Computed values

gaseous HfHCl⁻, anion of: chlorohydridohafnium; ωB97M-V//ωB97X-D3(BJ); ground state multiplicity M: 2
gaseous IrHCl2⁻, anion of: dichlorohydridoiridium; ωB97M-V//ωB97X-D3(BJ); ground state multiplicity M: 2
gaseous V(iBu)4; ωB97M-V//PBE0-D3(BJ); electronic ground-state spin multiplicity: 2
gaseous ZrMeF, name: fluoro(methyl)zirconium; ωB97M-V//ωB97X-D3(BJ) (remark: a ground state's spin is unsure); ground state multiplicity M: 3
gaseous MoCl3, name: molybdenum trichloride; ωB97M-V//ωB97X-D3(BJ); ground state multiplicity M: 4
gaseous Ru(iPr-amd)2(CO)2, iPr-amd: N,N'-diisopropylacetamidinato; ωB97M-V//PBE0-D3(BJ); electronic ground-state spin multiplicity: 1
gaseous ZrFCl⁺, cation of: chlorofluorozirconium; ωB97M-V//ωB97X-D3(BJ); ground state multiplicity M: 2
gaseous NiO2⁺, cation of: nickel dioxide; ωB97M-V//ωB97X-D3(BJ) (remark: spin-contaminated); ground state multiplicity M: 2